Simulation summary

We ran r²SCAN on monoclinic K$_{2}$LiScI$_{3}$Br$_{3}$ in No. 8 and found that its mean electronic dielectric constant ε$_{∞}$ is 3.576 and its polarization-averaged long-wavelength refractive index is 1.891.
When rhombohedral Ba$_{2}$SbCl in No. 166 is calculated with GGA-PBEsol (remark: doubtful), the mean electronic dielectric constant ε$_{∞}$ is 7.505 and the polarization-averaged long-wavelength refractive index is 2.740.
When MgCu2SiS2Te2 in C2 is calculated with r2SCAN+D3(BJ), the mean electronic dielectric constant ε$_{∞}$ is 7.689 and the polarization-averaged long-wavelength refractive index is 2.773.
When CaLaAgTe3 in P21/m is calculated with GGA-PBEsol (remark: doubtful), the mean electronic dielectric constant ε$_{∞}$ is 10.05, the mean κ$_{lat}$ (T = 300 K) is 1.412 W m⁻¹ K⁻¹, the mean phonon thermal conductivity κ$_{ph}$ at 300 K, excluding phonon-isotope scattering is 1.423 W m⁻¹ K⁻¹ and the polarization-averaged long-wavelength refractive index is 3.170.
We ran GGA-PBEsol on orthorhombic CaMg$_{2}$Te$_{3}$ in No. 63 and found that its mean electronic dielectric constant ε$_{∞}$ is 6.066 and its polarization-averaged long-wavelength refractive index is 2.463.
We ran r2SCAN+D3(BJ) on geikielite (magnesium titanate) in No. 148 ([1$\bar{1}$00] axis strained uniaxially by -2.4%) and found that its mean electronic dielectric constant ε$_{∞}$ is 4.375 and its polarization-averaged long-wavelength refractive index is 2.092. Measurements on unstrained MgTiO3 (geikielite (hexagonal), R-3) find a refractive index of 2.19 (mean index).
We ran EV93 on rhombohedral ScCuS$_{2}$ in No. 160 and found that its mean electronic dielectric constant ε$_{∞}$ is 9.392 and its polarization-averaged long-wavelength refractive index is 3.065.
When Mg2Si2P2SbAs in P1 is calculated with r²SCAN (remark: doubtful), the mean electronic dielectric constant ε$_{∞}$ is 9.022 and the polarization-averaged long-wavelength refractive index is 3.004.
When triclinic Zn$_{3}$CdO$_{2}$SeS in No. 1 is calculated with GGA-PBEsol (remark: doubtful), the mean electronic dielectric constant ε$_{∞}$ is 7.103 and the polarization-averaged long-wavelength refractive index is 2.665.
We ran r2SCAN+D3(BJ)-ATM on orthorhombic CsZnI$_{3}$ in No. 36 (at 6 GPa) and found that its mean electronic dielectric constant ε$_{∞}$ is 4.431 and its polarization-averaged long-wavelength refractive index is 2.105.
We ran r²SCAN on orthorhombic CsNa$_{2}$F$_{3}$ in No. 71 and found that its mean electronic dielectric constant ε$_{∞}$ is 2.062 and its polarization-averaged long-wavelength refractive index is 1.436.
When Rb2SeCl4IBr in I4mm (+2.25% shear strain between [100] and [001]) is calculated with r²SCAN, the mean electronic dielectric constant ε$_{∞}$ is 3.833 and the polarization-averaged long-wavelength refractive index is 1.958.